Calculated properties

a-InGaZnO<sub>4</sub>, Zn atom (bonded to 5 O; 3.91 Å from the defect) at an O vacancy (charge 0; the missing O was bonded to 1 In and 3 Zn; nearest metals Zn at 1.7 Å, Zn at 1.9 Å, In at 2.0 Å, Zn at 2.5 Å and Ga at 3.5 Å) by DFT (r2SCAN) (remark: such values missed their lab check; a learned potential made the glass; it may ionize in a larger cell) -> ⁶⁷Zn quadrupolar coupling constant C_Q 23.4 MHz, EFG asymmetry parameter η 0.41